Calculated properties

| formula | space group | system | method | remark | result | expt. |
|---|---|---|---|---|---|---|
| FeSi-type RuSi | P213 | interstitial C | r2SCAN with HSE06 band edges | an unsure finite-size correction; a lower state may be missing; spin-orbit coupling matters here, and is left out; this method missed its lab check | (0/+2) level relative to the valence band maximum 0.32 eV; (0/+2) level's depth below the conduction band minimum 0.42 eV | - |
| hexagonal lanthanum oxide | - | Mn substitutional on La (MnLa), overall spin moment 2 μB when the defect charge is +2, 3 μB when it is +1 | HSE | one charge is never the lowest (negative U) | (+1/+2) level relative to the valence band maximum 1.54 eV; (+1/+2) level's depth below the conduction band minimum 3.70 eV | - |
| germanium | - | substitutional Ni dopant (NiGe), overall spin moment 2 μB when the defect charge is 0, 1 μB when it is -1 | HSE | the spin is unsure | (−1/0) level relative to the valence band maximum 0.12 eV; (−1/0) level's depth below the conduction band minimum 0.67 eV | Ge (Fd-3m): defect level above the valence band = 0.22 eV (for Ni, acceptor), defect level below the conduction band = 0.3 eV (for Ni, acceptor) |
| vacancy of S in free-standing monolayer WS2 (2H) under 2% biaxial compression | - | - | r2SCAN+rVV10 | such values missed their lab check | (−1/0) level relative to the valence band maximum 1.86 eV; (−1/0) level's depth below the conduction band minimum 0.24 eV; absolute (0/-1) transition level (vacuum level = 0) -4.00 eV | - |